- Σ7 (111) twist grain boundary in diamond-cubic Ge: r²SCAN (remark: not checked against measurements; may depend on the cell's size) grain boundary energy 0.516 J/m², excess volume per area 0.17 Å
- CH₃CH(CH₂)NC(CH₃)O adsorbed on the Co(0001) surface: rev-vdW-DF2 (remark: this method missed its lab check) formation energy (against CH4(g), NH3(g), H2O(g) and H2(g)) 3.77 eV
- monoclinic HfO2 [P21/c], Si on Hf's site next to Si on Hf's site, charge 0, C1 symmetry, atom: the defect's Si with the shorter distance to its nearest O, with 4 O as neighbours: r²SCAN on-site force constant (stiffest axis, with all other atoms held) 40.6 eV/Å², on-site force constant (middle axis, with all other atoms held) 39.0 eV/Å², on-site force constant (softest axis, with all other atoms held) 26.6 eV/Å²
- a-In–Ga–Zn–O with cation ratio In:Ga:Zn = 3:2:1, O atom (bonded to 3 In and 1 Ga; 3.94 Å from the defect) at interstitial H (charge +1; as a hydroxyl; nearest metals Ga at 2.4 Å, In at 2.6 Å, Zn at 2.6 Å, Ga at 2.8 Å and In at 3.1 Å): r²SCAN (remark: such values missed their lab check; a learned potential made the glass) quadrupole coupling C_Q of ¹⁷O 2.53 MHz, field-gradient asymmetry η 0.86
- intermetallic YCuIn [P6̄2m, no. 189], geometry optimized at the r²SCAN level: r²SCAN with spin–orbit coupling product ρλ of resistivity and mean free path (constant mean free path, along a) 38.5 ×10⁻¹⁶ Ω m², product ρλ of resistivity and mean free path (constant mean free path, along c) 9.88 ×10⁻¹⁶ Ω m², product ρλ of resistivity and mean free path (constant mean free path, from the conductivity's mean over directions) 19.6 ×10⁻¹⁶ Ω m²
- amorphous hydrogenated silicon carbonitride (a-SiCN:H) containing 39 at.% hydrogen (Si₃₆N₂₂C₂₈H₅₄ model), reaction Si-N + HF → Si-F + H-N of one molecule with one Si-N bond, for cleavage of one 1.76 Å bond selected for low transition-state energy, the Si under attack bound to 1 H, 1 N and 2 C, the leaving N to 3 Si at 106° and 117° from the bond: transition-state theory on r²SCAN+rVV10 (remark: not checked against measurements; the glass is a bond-switching model; the highest of 2 saddles; rough, as the saddle's unstable mode wasn't resolved; no tunnelling or back reaction) log10 of the prefactor in s⁻¹ (including the zero-point term, 25 °C) 12.3, log10 of the rate constant in s⁻¹ (once the molecule is beside the bond, 400 °C) 10.2, log10 of the rate per bond in s⁻¹ (in equilibrium with the gas at 1 bar, 400 °C) 6.8, log10 of the prefactor in s⁻¹ (including the zero-point term, 400 °C) 12.5, log10 of the rate constant in s⁻¹ (once the molecule is beside the bond, 900 °C) 11.2, log10 of the rate per bond in s⁻¹ (in equilibrium with the gas at 1 bar, 900 °C) 6.4
- quartz (SiO₂) [P3₂21, no. 154], vanadium on the silicon site, most stable geometry for each charge state: r²SCAN (remark: not checked against measurements) lowest principal value of the elastic dipole (positive if it expands the crystal) (charge +1, Fermi level at the valence band top) -0.1 eV, middle principal value of the elastic dipole (positive if it expands the crystal) (charge +1, Fermi level at the valence band top) 1.5 eV, highest principal value of the elastic dipole (positive if it expands the crystal) (charge +1, Fermi level at the valence band top) 1.9 eV
- aqueous [Zn(N₂H₄)(H₂O)₅]²⁺ ion, octahedral, singlet, ligand bound by 1 amine N; ligand, in any protonation state: hydrazine: ωB97M-V/SMD//B3LYP-D4 with 12 explicit outer waters total intrinsic atomic orbital charge on the outer waters 0.46 e
- YF₃(010) surface, ligand transfer F* + Al(CH3)3 → CH3* + AlF(CH3)2, which hands CH3 to a top Y atom (originally bonded to 8 F), 1.66 nm^2 surface supercell: RPBE//r²SCAN+rVV10 (remark: not checked against measurements) adsorption energy before reaction (negative if bound) 0.07 eV, reaction energy (from the separated reactants to the separated products) 0.90 eV, reaction energy (from the separated reactants to the adsorbed products, before desorption) 0.30 eV, desorption energy of the gaseous product 0.60 eV
- aqueous-phase scission of the germanium–silicon bond in GeH₂(OH)-SiH₃ (a molecular model for SiGe) by HF, 3 extra explicit H2O, [etchant] = 1 M, direct route, no adduct: DLPNO-CCSD(T)/CBS//B3LYP-D4 plus ωB97M-V/SMD solvation (remark: this method missed its lab check; the change with temperature is unreliable; ωB97M-V's barriers for Ge and SiGe are far above those from measured etch rates) log10 of the Eyring rate per bond in s⁻¹ (80 °C, 1 mol/L of etchant) -13.3
- InGaZnO₄ in the amorphous phase, O atom (bonded to 1 In, 2 Ga and 1 Zn; 2.85 Å from the defect) at an O vacancy (charge 0; the missing O was bonded to 2 Ga and 1 Zn; nearest metals Ga at 1.4 Å, Ga at 1.5 Å, Zn at 2.8 Å, In at 2.9 Å and In at 3.4 Å): LAK on r²SCAN geometries (remark: such values missed their lab check; a learned potential made the glass; includes a lasting rearrangement of the glass; the sign means little, as η is near 1) quadrupole coupling C_Q of ¹⁷O 2.79 MHz
- Si(110) with H termination away from the reaction site, reaction Ge2H6(g) → GeH3* + GeH3* (dissociative adsorption) at two top atoms that surface each other across a trough (bare Si and bare Si), periodic surface cell, 1.25 nm²: ωB97M-V//r²SCAN+rVV10 (remark: not checked against measurements) reaction energy (from the separated reactants to the product) -2.76 eV
- C [Fd3̄m, no. 227], substitutional antimony impurity (SbC), uncharged, spin moment 1 μ_B per defect, 1e20 defects per cm³: PBEsol (partly with r²SCAN force constants) + T-matrix and Boltzmann transport (remark: the same calculation in r2SCAN missed its lab check; leaves out scattering by the defect's spin or reorientation; rough, as its electronic state depends on the k-points; the force constants are rough; sensitive to a small gap between the defect's levels) mean phonon-defect scattering rate (4 THz) 11 ns⁻¹, mean phonon-defect scattering rate (6 THz) 720 ns⁻¹, mean phonon-defect scattering rate (8 THz) 240 ns⁻¹, mean phonon-defect scattering rate (12 THz) 75 ns⁻¹, mean phonon-defect scattering rate (16 THz) 100 ns⁻¹, mean phonon-defect scattering rate (24 THz) 120 ns⁻¹
- zinc sulfide ZnS [F4̄3m, no. 216], shear displacement of 1/2[11̄0] across the (111) slip plane, shuffle-set slip, ε_zz = +3% (z along the slip-plane normal), with the work term for the corresponding constant stress: LDA on r²SCAN geometries (remark: not checked against measurements) unstable stacking fault energy (also relaxed sideways) 912 mJ/m²
- bare TiN(100), reaction Ru(dmbd)(CO)3 → Ru(dmbd)(CO)2* + CO* (Ru(dmbd)(CO)3 = tricarbonyl(2,3-dimethylbutadiene)ruthenium) at a full inhibitor layer of acetic acid (bound by AcOH → C2H3O2* + ½ H2; 5.6 per nm²), 1.78 nm² cell, gas at 10 Pa: transition-state theory on r²SCAN+rVV10 (remark: not checked against measurements; from a constrained structure, not a true saddle; its electronic state is in doubt; with estimated vibrations) Arrhenius activation energy of the reaction from the adsorbed state (250 °C) 3.25 eV, log10 of the prefactor of the reaction from the adsorbed state in s⁻¹ (250 °C) 11.8, log10 of the rate constant of the reaction from the adsorbed state in s⁻¹ (250 °C) -19.5
- N_O in amorphous In-Ga-Zn-O (In:Ga:Zn = 1:3:2), site mean, E_F set to the CBM, μ values = ½E(N₂) and ½E(O₂): HSE06 (relaxed in HSE06) (remark: a learned potential made the glass; not checked against measurements, and a related check on crystals missed) formation energy (charge +1) 5.92 eV, formation energy (charge 0) 4.73 eV, formation energy (charge -1) 3.50 eV
- nickel silicide NiSi [Pmmn, no. 59], averaged over crystal orientations, single-crystalline, specularity p = 0, a axis shorter than b: PBEsol + a Boltzmann size-effect model (remark: not checked against measurements; its bulk resistivity comes from a calculation that missed its lab check) square-wire resistivity at 295 K (5 nm wide) 36.2 μΩ cm, square-wire resistivity at 295 K (10 nm wide) 22.9 μΩ cm, square-wire resistivity at 295 K (20 nm wide) 16.1 μΩ cm, square-wire resistivity at 295 K (50 nm wide) 12.0 μΩ cm
- [Cu(C₂H₂N₃)(H₂O)₂] in water, trigonal planar, singlet, ligand bound by 1 ring N; ligand, in any protonation state: 1,2,3-triazole: ωB97M-V/SMD//B3LYP-D4 with 12 explicit outer waters total intrinsic atomic orbital charge on the outer waters -0.03 e
- gaseous HOCl, name: hypochlorous acid: ωB97X-D3(BJ) zero-point energy 0.366 eV
- SF₆/a-Al₂O₃ (7.2 F nm⁻²), adsorbed as the whole molecule, 0.90 per square nanometre: HSE06-D3//r²SCAN+rVV10 (remark: not checked against measurements; one small patch, and a learned potential made the glass; the surface is metastable, as it has a lower form) adsorption energy (negative if bound) -0.37 eV
- the reaction (CH3)2NNH2* → CH3N(CH2)NH2* + H* on Ru(0001): RPBE//rev-vdW-DF2 activation barrier from the adsorbed reactant 0.70 eV, energy of the transition state relative to the gas-phase reactant 0.21 eV
- free-standing 1T-SnS₂ monolayer with S at the Sn site: HSE06 (remark: one charge is never the lowest in HSE06 (negative U); such values missed their lab check) transition level above valence band (+2/+1) 0.71 eV, transition level below conduction band (+2/+1) 1.81 eV, transition level relative to the vacuum level (+2/+1) -6.73 eV, transition level above valence band (+1/0) 0.49 eV, transition level below conduction band (+1/0) 2.03 eV, transition level relative to the vacuum level (+1/0) -6.95 eV
- aqueous oxidation of the Si-Si bond of SiH2(OH)-SiH2PH2 (a cluster model of phosphorus-doped silicon) by peracetic acid, extra explicit H2O: 3, etchant: 1 mol/L, reaction type: multistep oxidation: r²SCAN-D4/SMD//B3LYP-D4 (remark: this method missed its lab check; in ωB97M-V/SMD it lies below a neighboring minimum, so is no barrier from that side) Gibbs energy of the first transition state relative to the separated reactants (Si-O forms and 2 H transfers, 25 °C) 60.3 kJ/mol
- Cu [Fm3̄m, no. 225], relaxed (111)[112̄] shear, constant hydrostatic P = 4 GPa, stress and strain measured from the pressurized state: r²SCAN strain normal to the plane (at 15.8% shear strain) 0.2 %, strain normal to the plane (at 17.5% shear strain) 0.2 %
- gas-phase dissociative ionization e⁻ + Hf(SiMe3)Cl3 → Hf(SiMe3)Cl2⁺ (rearranged) + Cl + 2 e⁻: ωB97M-V//ωB97X-D3(BJ) (remark: not checked against measurements) thermochemical threshold energy at 0 K 11.60 eV
- amorphous In-Ga-O with In:Ga = 1:1, O atom (bonded to 1 In and 2 Ga; 3.11 Å from the defect) at interstitial H (charge -1; as a hydroxyl; nearest metals Ga at 2.5 Å, In at 2.6 Å, Ga at 2.8 Å, In at 3.2 Å and In at 3.3 Å): r²SCAN (remark: such values missed their lab check; a learned potential made the glass; metals trap two of the electrons, and in HSE06 such forms are almost never as stable as charge +1) quadrupole coupling C_Q of ¹⁷O -4.34 MHz, field-gradient asymmetry η 0.67
- amorphous Ga-Zn-O with Ga:Zn = 1:1, O atom (bonded to 2 Ga and 2 Zn at 1.87 to 2.26 Å), quenched sample no. 2, free of defects: LAK on r²SCAN geometries (remark: such values missed their lab check; a learned potential made the glass) quadrupole coupling C_Q of ¹⁷O -3.92 MHz
- ZB InP, gold on the indium site (AuIn), total spin moment of 3 μB in the +1 charge state and 2 μB in the 0 charge state: HISS (remark: the spin is unsure; this method missed its lab check) transition level above valence band (+1/0) 0.12 eV, transition level below conduction band (+1/0) 1.61 eV [measured: InP (F-43m): defect level below the conduction band = 0.55 eV (for Au, donor, substitutional, DLTS)]
- amorphous HfO₂ on an amorphous InGaZnO₄ substrate, mean line of the regular O atoms inside the amorphous InGaZnO4 in a stack: PBEsol on HSE06 geometries (remark: one small model of the interface) standard deviation over atoms of the initial-state O 1s shift 0.35 eV
- O-site vacancy at the (100)-plane 180° domain wall in Pca2₁ orthorhombic ZrO₂, with the tetragonal pattern reversed and the polar layers in register, charge +2, defect at (0.25, 0.25, 0.25) of the non-polar parent's cell, 4-fold O site, one defect per 51 Å² of wall, wall moving with oxygen crossing the cation plane: r²SCAN+rVV10 (remark: not checked against measurements) barrier for the same area of wall without the defect 0.077 eV
- gaseous C6H6, name: benzene: binary-encounter-Bethe (BEB) theory on Hartree-Fock orbitals with an ωB97M-V threshold peak total electron-impact ionization cross section 12.7 Å²
- NO/anatase-TiO₂(101), clean surface, adsorbed as the whole molecule, 0.86 per square nanometre: ωB97M-V//r²SCAN+rVV10 (remark: not checked against measurements) adsorption energy (negative if bound) -0.39 eV